First-principles data

[DD-PBE0 on HSE06 geometries] monoclinic ZrO2 (P21/c, monoclinic), Cl–Al defect pair (Cl_O–Al_Zr), charge -1, spin 1/2, on the O site with 3 Zr at a mean 2.09 Å, about C1 symmetry, nucleus: Zr with 7 O at 2.03 to 2.33 Å, 3.96 Å from the atom with the most spin (remark: hardly checked against measurements for such a metal; much of the isotropic part may be the PAW potential's error; the isotropic part is numerically unsure by about 3 MHz; the orbital term is left out, and may be large; the isotropic part lacks core polarization): isotropic ⁹¹Zr hyperfine coupling a = 6.01 MHz
[PBEsol on HSE06 geometries] HfZrO4 (Pc), Sc on Hf's site next to Si on Hf's site, polar orthorhombic phase, Hf and Zr in alternate (001) planes, charge 0, spin 1/2, about C1 symmetry, nucleus: Zr with 7 O at 2.04 to 2.34 Å, 3.53 Å from the atom with the most spin (remark: a lower, rearranged state exists; the isotropic part is numerically unsure by about 3 MHz; the isotropic part lacks core polarization): isotropic ⁹¹Zr hyperfine coupling a = 3.99 MHz
[PBEsol on HSE06 geometries] α-Al2O3 (R-3c), Zr on Al's site next to interstitial H, charge -2, spin 1, about C3 symmetry, nucleus: Zr with 1 H at 1.78 Å and 6 O at 2.15 to 2.26 Å, part of the defect and with the most spin (remark: hardly checked against measurements for such a metal; not a gapped ground state in this method; much of the isotropic part may be the PAW potential's error; the isotropic part is numerically unsure by about 3 MHz; the orbital term is left out, and may be large; the isotropic part lacks core polarization): isotropic ⁹¹Zr hyperfine coupling a = 87.3 MHz